Q: What does PBEsol give for molybdenum incorporated on the vanadium sublattice in rhombohedral Hf2Nb2VC5 (R3m) (site fraction 1/4)?
A: The ΔE_sub is 0.6 eV.

Q: What does HSE06 give for tantalum incorporated on the copper sublattice in L12 PdCu3 (Pm-3m) (site fraction 1/24) (remark: doubtful: it includes the strain energy of another functional's geometry)?
A: The ΔE_sub is -0.1 eV.

Task: estimate the r2SCAN result for yttrium incorporated on the lanthanum sublattice in cubic La3CSb (Pm-3m) (site fraction 1/24).
Answer: ΔE_sub 0.0 eV

Q: What does r2SCAN give for Li substituting for Pd in Y2Pd2In (P4/mbm) (1 in 12)?
A: The ΔE_sub is 1.7 eV.

Task: estimate the PET-MAD-S 1.6 (machine-learned potential) result for Bi substituting for Ge in pyrite-type GeN2 (Pa-3) (1 in 8).
Answer: ΔE_sub 3.8 eV

Task: estimate the PBEsol result for tin incorporated on the indium sublattice in tetragonal InGaAl2Sb4 (P-42m) (site fraction 1/6) (remark: doubtful).
Answer: ΔE_sub 0.1 eV

Q: What does PBEsol give for yttrium incorporated on the barium sublattice in cubic BaCuSi (P2_13) (site fraction 1/8)?
A: The ΔE_sub is -0.1 eV.

Q: What does r2SCAN give for Cl substituting for O in antiperovskite Ba3SnO (Pm-3m) (1 in 8)?
A: The ΔE_sub is 2.3 eV.

Task: estimate the HSE06 result for tantalum incorporated on the magnesium sublattice in magnesium metasilicate post-perovskite (Cmcm) (site fraction 1/12).
Answer: ΔE_sub 6.4 eV

Q: What does PET-MAD-S 1.6 (machine-learned potential) give for tungsten incorporated on the titanium sublattice in cubic Ti6Al2O (Fm-3m) (site fraction 1/24)?
A: The ΔE_sub is 0.9 eV.

Task: estimate the PBEsol result for Ta substituting for V (site 2 of 3) in V3RuNi3Si5 (R3m) (1 in 9).
Answer: ΔE_sub -0.1 eV

Task: estimate the r2SCAN+SOC result for hafnium incorporated on the tantalum sublattice (next to 12 Co, 1 Ta and 3 W) in trigonal Ta3WCo8 (P3m1) (site fraction 1/9) (remark: doubtful: it includes the strain energy of another functional's geometry).
Answer: ΔE_sub -0.1 eV

Q: What does r2SCAN+rVV10 give for nickel incorporated on the copper sublattice in NiAs-type SnCu (site fraction 1/16)?
A: The ΔE_sub is -0.6 eV.

Q: What does r2SCAN give for Cl substituting for S (site 1 of 2) in Zn5S2SeTe2 (Cm) (1 in 6)?
A: The ΔE_sub is 1.7 eV.

Q: What does HSE06 give for cadmium incorporated on the niobium sublattice in A15 triniobium aluminide (Pm-3n) (site fraction 1/24)?
A: The ΔE_sub is 0.0 eV.

Task: estimate the optB88-vdW result for cadmium incorporated on the aluminum sublattice in tetragonal YAlGe (I4/mmm) (site fraction 1/10) (remark: doubtful: it includes the strain energy of another functional's geometry).
Answer: ΔE_sub 0.3 eV